formula  space group  system  method  remark  result
IrSn4  P4/nbm  (100) surface plane, 12.7 Å thick  TASK  -  work function Φ 4.1 eV
BaF6Re  R-3m  (11-20) surface plane, 11.2 Å thick  SevenNet-0 (machine-learned potential)  -  E_surf 0.1 J/m2
FeAg3F7  Cmmm  neutral Ag vacancy (8-fold site), 33-atom cell, from the pure elements  r2SCAN  not the ground state  E_form 1.1 eV
ZnCd3Hg2S6  P1  -  r2SCAN  -  K0 62 GPa
δ-AuSn  P63/mmc  ruthenium replacing gold, site fraction 1/16  r2SCAN+rVV10  doubtful: it includes the strain energy of another functional's geometry  substitution energy 0.3 eV
AuBa2Ge3In4  C222  bismuth replacing germanium (4-fold site), site fraction 1/9  r2SCAN  -  density of states within about 0.4 eV of the Fermi energy 0.366 states/eV per atom
Mg2Sc3Ni2  -  (110) film, about 11 Å thick (on the ordered crystal's own axes)  HSE06  -  net spin moment 0.1 μB per atom
ThCuPO  P4/nmm  (100) surface, 3.9 Å film  r2SCAN+D4  -  conduction band minimum below the vacuum level 3.8 eV